DFT results

Ti3WSi4 [Pmmm] by GGA-PBE → electronic density of states near the Fermi level (within about 0.2 eV) 0.548 states/eV per atom
ZrS2 [P21/c], -2.4% biaxial strain in the (001) plane by GFN1-xTB (tight binding) → computed smallest valence-to-conduction band gap at the same k-point 0.693 eV